Simulation summary

With optB88-vdW//rev-vdW-DF2, we obtain for the reaction SiHSi* → SiH* + Si* on Rh(100) (remark: the same calculation in rev-vdW-DF2 missed its lab check; an adsorbate has partly split) an activation energy from the adsorbed reactant of 0.95 eV.
Calculations on the reaction Cu(acac)2* + H* → Cu(acac)* + Hacac* on Al-terminated θ-CuAl2(001) (Hacac: acetylacetone (enol), acac: acetylacetonate) with harmonic transition-state theory on rev-vdW-DF2 (remark: this method missed its lab check on barriers; the surface itself rearranges) yield a log10 of the forward rate constant in site⁻¹ s⁻¹ at 200 °C and unit coverages of -10.0, a log10 of the forward rate constant in site⁻¹ s⁻¹ at 300 °C and unit coverages of -5.8 and a log10 of the forward rate constant in site⁻¹ s⁻¹ at 400 °C and unit coverages of -2.9.
Calculations on an Y substitutional on Hf complexed with a N substitutional on O in monoclinic HfO2 (space group P21/c) (charge -1, spin 1/2, on the O site with 4 Hf at a mean 2.20 Å, about C1 symmetry, nucleus: O with 2 Hf at 2.00 to 2.08 Å and 1 Y at 2.16 Å, 2.67 Å from the atom with the most spin) with HSE06 (remark: this charge is never the stable one) yield a net p-electron spin within the atom's projector augmented-wave sphere of 0.021 electrons.
With r2SCAN, we obtain for a Ga atom (bonded to 4 O at 1.83 to 1.88 Å) in gallium zinc oxide (amorphous, 2 Ga per 1 Zn) (non-defective cell, melt-quench realization 7) (remark: such values missed their lab check; a learned potential made the glass) a C_Q(⁷¹Ga) of 11.1 MHz and an EFG asymmetry parameter η of 0.60.
Calculations on As on N's site next to Ca on Ga's site in wurtzite GaN (space group P63mc) (charge +2, spin 1/2, about C1 symmetry, nucleus: Ca with 6 N at 2.17 to 2.65 Å and 2 Ga at 2.55 to 2.66 Å, part of the defect, 2.76 Å from the atom with the most spin) with DD-PBE0 on HSE06 geometries yield a CQ(⁴³Ca) of 3.33 MHz and a local spin population from Voronoi analysis of 0.019 electrons.
Calculations on K at an interstitial site complexed with a C substitutional on O in α-quartz SiO2 (charge -1, atom: C with 3 Si at 1.75 to 1.76 Å, part of the defect) with PBEsol ΔSCF on r2SCAN geometries (remark: such values missed their lab check) yield a C 1s XPS chemical shift vs. C on the Si site (q = 0) of -10.83 eV.
Calculations on a single Mo adatom on Cu(100) with Cr in a quarter of its top layer with PBEsol (remark: not checked against measurements; the search for paths was incomplete; a lower route may have been missed; a saddle lies slightly off the traced path; functionals disagree on its spin; the added element's arrangement is assumed) yield an adatom migration barrier for hopping in the most favorable direction of 1.546 eV, an activation energy for adatom hopping in the second easiest direction of 1.589 eV and an adatom–substrate atom exchange barrier of 0.648 eV.
Calculations on aqueous [MoO2(C2HO4)2(C2H2O4)] (distorted octahedral, singlet, ligand bound by 4 carboxyl O, protonated at carboxyl O ×4; ligand, in any protonation state: oxalate) with ωB97M-V/SMD//B3LYP-D4 with no outer waters yield a highest occupied MO energy of -10.896 eV, a lowest unoccupied MO energy (orbital may be spatially diffuse) of -0.942 eV, an implicit solvation energy of -129.9 kJ/mol and a magnitude of the dipole moment of 12.54 D.
Calculations on the reaction H* + H* → H2(g) (recombinative desorption) at the two atoms of the upper terrace's last dimer (Si-H and Ge-H) on H-covered Si(001)-2×1 with rebonded SB steps (4.73 nm² cell) with HSE06-D3(BJ)//r2SCAN+rVV10 (remark: r2SCAN+rVV10 missed its lab check on barriers) yield an activation barrier of 2.21 eV and an Eb,rev referenced to the adsorbed products of 0.49 eV.
With TASK, we obtain for N interstitial near the amorphous Al2O3/amorphous InGa3Zn2O8 interface (0.7 Å into the amorphous InGa3Zn2O8 from interface 2, bonded to 1 In + 2 O at charge +3, bonded to 1 Ga + 1 O + 2 Zn at charge -1) (remark: one site in one model; includes a wider rearrangement of the stack; the same calculation in HSE06 missed its lab check) an E(+2/+1) − EV, with EV of amorphous InGa3Zn2O8 of 1.10 eV and an E(+1/0) − EV, with EV of amorphous InGa3Zn2O8 of 1.71 eV.
With PBEsol on r2SCAN geometries, we obtain for vacancy-assisted Mn migration in Al3 Nb1 (space group I4/mmm) (on the Al sublattice, in a pair with one Al vacancy) (remark: not checked against measurements; activation energies built on it missed their lab check) an Em in the (001) plane of 1.23 eV, an upper bound on the barrier to 3D long-range migration, Em of 1.44 eV and a maximum saddle-point energy of the dopant-moving jumps, with the lowest dopant–vacancy pair as zero of 1.23 eV.
With r2SCAN, we obtain for the Ru-for-W substitution at the coincidence interface of Si-terminated 3C-SiC(111) on tetragonal WSi2(110) (one solute per 0.71 nm² of interface, lattice-matched at 4:9 surface cells with a 0.2° twist, mismatch strain of -1.7% and -2.5% taken up by SiC) (remark: this method missed its lab check; an idealized interface, with no sites tried inside the SiC) a Rice-Wang strengthening energy per solute atom (positive = strengthening, negative = embrittling), solute remaining on the WSi2 surface of -0.02 eV and a W_sep(segregated) − W_sep(clean) per unit area, solute on the WSi2 fracture surface of 0.00 J/m^2.
Calculations on B on Mg's site next to F on O's site in MgO (space group Fm-3m) (charge -1, C1 but nearly Cs symmetry, local vibrational mode: the only one, mainly a stretch of O-B) with RPBE at r2SCAN's lattice (remark: its lab check passed, but had no case like this) yield a harmonic frequency of 967 1/cm.
With r2SCAN ΔSCF on r2SCAN+rVV10 geometries, we obtain for a C atom (in C2H5; bonded to 3 H and C) of reacted ZnEt2 (split into C2H5Zn (on O) and C2H5 (on Al)) on clean amorphous Al2O3 surface (0.90 nm⁻² coverage) (remark: its lab check passed, but had no case like this; one small patch, and a learned potential made the glass; other products may be lower) a C 1s core ionization energy (relative to the vacuum level of the surface with no adsorbate, calibrated using one experimental peak) of 290.07 eV.
Calculations on the V_S–Zn_Sn defect complex in free-standing 1L 1T-SnS2 with dielectric-dependent range-separated hybrid r2SCAN (remark: such values missed their lab check) yield a (0/-) level relative to the valence band maximum of 3.10 eV, a (0/-) level's depth below the conduction band minimum of 0.48 eV and an ε(0/-1) vs. vacuum of -4.92 eV.
Calculations on near-interface H interstitial in GeO2/Ge(110) (host a-GeO2, depth from interface 2: 0.9 Å, bonded neighbors: 1 O at q = +1, 1 O at q = -1) with HSE06 (remark: one site in one model; a metastable level; includes a wider rearrangement of the stack; the H stays a proton, with its electrons on the stack's own atoms; this method missed its lab check) yield a configuration coordinate displacement ΔQ for the 0/-1 transition of 13.8 amu^½ Å.
Calculations on a Ta substitutional on Zr complexed with a Cl substitutional on O in monoclinic ZrO2 (space group P21/c) (charge -1, spin 1/2, on the O site with 3 Zr at a mean 2.09 Å, about C1 symmetry, nucleus: Zr with 7 O at 2.07 to 2.30 Å, 3.39 Å from the atom with the most spin) with r2SCAN on HSE06 geometries (remark: this charge is never the stable one) yield a local spin population from Voronoi analysis of 0.005 electrons.
With harmonic transition-state theory on r2SCAN+rVV10//rev-vdW-DF2, we obtain for the reaction Ru(CH2CHCHCH2)(CO)3* → Ru(CO)3* + CH2CHCHCH2* on Ru(0001) (remark: the same calculation in rev-vdW-DF2 missed its lab check on barriers; a ligand is bound by another atom than usual) a base-10 logarithm of the forward reaction rate constant in s⁻¹ at 200 °C of 9.3, a base-10 logarithm of the forward reaction rate constant in s⁻¹ at 300 °C of 10.0, a base-10 logarithm of the forward reaction rate constant in s⁻¹ at 400 °C of 10.5 and a log10 of the reverse rate constant in s⁻¹ at 300 °C, per site at unit coverages of 8.1.
With r2SCAN, we obtain for a Si dangling bond (backed by two N and one O) with added O near the interface of Si4O5N2 on Si(001) (4.1 Å from interface 1 on the amorphous Si4O5N2 side) (remark: one site in one model; the site was built around H, so may be tight; a lower structure may be missing; the passivant also bonds to other atoms; its rebonding leaves an atom further out short of a bond; not checked against measurements) an energy released on binding a free O atom, with the defect in charge state +1 both before and after of 7.03 eV, an energy released on binding a free O atom, with the defect in charge state 0 both before and after of 6.63 eV, an energy released on binding a free O atom, with the defect in charge state -1 both before and after of 6.96 eV, an oxygen binding energy referenced to the free atom for a Fermi level at the silicon valence band edge (positive when bound) of 6.63 eV, an oxygen binding energy referenced to the free atom for a Fermi level in the middle of the silicon band gap (positive when bound) of 6.63 eV and a binding energy relative to an isolated O atom with the Fermi level at the Si conduction band minimum (positive = bound) of 6.65 eV.
With r2SCAN + T-matrix and Boltzmann transport, we obtain for a substitutional I impurity in diamond-cubic Ge (defects of charge +1, ignoring scattering from mobile carriers) (remark: this method missed its lab check on dopants that give free carriers; rough, as its electronic state depends on the k-points; sensitive to a small gap between the defect's levels) a defect concentration nd that lowers κL by 10% at room temperature of 3.7e+18 per cm³ and a defect concentration nd that lowers κL by 50% at room temperature of 6.9e+19 per cm³.
With binary-encounter-Bethe (BEB) theory on G0W0 levels//ωB97X-D3(BJ), we obtain for gaseous Ti(NMe2)(OH)3 (name: (dimethylamido)trihydroxotitanium) (remark: not checked against measurements) a total electron ionization cross section at 70 eV of 18.5 Å², a total electron ionization cross section at 100 eV of 18.5 Å², a total electron ionization cross section at 200 eV of 15.3 Å², a total electron ionization cross section at 500 eV of 9.28 Å² and a total electron ionization cross section at 1000 eV of 5.70 Å².
Calculations on a Bi substitutional on B in cubic BAs (space group F-43m) (most stable configuration of each charge state) with HSEsol (remark: not checked against measurements) yield a lowest principal value of the force dipole tensor at defect charge q = 0 (positive when it dilates the crystal) of 22.9 eV, an intermediate principal elastic dipole component, charge 0 (sign convention: positive = expansive) of 22.9 eV and a P1 in the 0 charge state (elastic dipole principal values ordered P1 ≥ P2 ≥ P3, positive for dilatation of the crystal) of 30.4 eV.
With ωB97M-V/SMD//B3LYP-D4, we obtain for HF/H3O⁺-mediated cleavage of the Mo–N bond in aqueous solution (oxidised molybdenum nitride surface modelled as a MoO2(OH)-NHMoO2OH cluster) (route starting with metal binding of the new group, in 1 M pre-associated etchant with 3 extra explicit solvent waters) (remark: this method missed its lab check; the metal has fewer neighbors than in many solids, so may react far more easily than its film; the metal may hold too few waters; ωB97M-V's barriers on metals are below measured ones; forms with a further bridge, which can be much lower, were left out) a gas-phase electronic contribution to ΔG‡ at 25 °C of 1.5 kJ/mol, a solvation part of ΔG_act (continuum model, T = 25 °C) of 38.1 kJ/mol, a ΔZPE‡ at 25 °C of -5.1 kJ/mol, a thermal enthalpy contribution to ΔG‡ at 25 °C of -1.8 kJ/mol and a contribution of the entropy of activation to ΔG‡ at 25 °C (−TΔS‡) of 2.8 kJ/mol.
Calculations on the vapor-phase exchange reaction [Zr(N(CH3)2)4] + Al(CH3)3 → [Zr(N(CH3)2)3(CH3)] + [Al(N(CH3)2)(CH3)2] with ωB97M-V//ωB97X-D3(BJ) (remark: not checked against measurements) yield a reaction enthalpy ΔHr (298 K) of 3.7 kJ/mol, a Gibbs free energy of the products relative to the reactants at 100 °C and 1 bar of 5.6 kJ/mol, a Gibbs free energy of the products relative to the reactants at 200 °C and 1 bar of 4.9 kJ/mol, a Gibbs free energy of the products relative to the reactants at 300 °C and 1 bar of 4.0 kJ/mol and a Gibbs free energy of the products relative to the reactants at 400 °C and 1 bar of 3.0 kJ/mol.